First-principles data

Compound & Symmetry & Theory & Electronic density of states near the Fermi level (within about 0.2 eV) [states/eV per atom] & Mean carrier speed at the Fermi energy [10⁵ m/s] \\
\hline
W$_2$RuNi & P4/mmm, tetragonal & BEEF-vdW & 0.590 & 4.886 \\